At the HISS level, Tc on Si's site in alpha-quartz SiO2 in P3221 (net spin 1 μB at charge +2 and 2 μB at charge +1) (remark: such values missed their lab check) shows a relaxation energy in charge state +2, from the equilibrium geometry of charge state +1 of 1.19 eV, a S (q = +2, from the q = +1 geometry) of 25, a ħΩ (charge +2, +2/+1 configuration coordinate) of 38 meV, a relaxation energy in charge state +1, from the equilibrium geometry of charge state +2 of 1.31 eV, a S (q = +1, from the q = +2 geometry) of 26 and a ħΩ (charge +1, +2/+1 configuration coordinate) of 43 meV.
According to HISS, an Ag–vacancy defect pair (Ag_Zn–Vac_O) in zinc(II) oxide (spin-polarized, total moment 0 μB at charge state +1 and 1 μB at charge state 0) (remark: one charge is never the lowest (negative U); from an extrapolated curve; such values missed their lab check) has a relaxation energy in charge state 0, from the equilibrium geometry of charge state +1 of 1.28 eV and a S (q = 0, from the q = +1 geometry) of 66.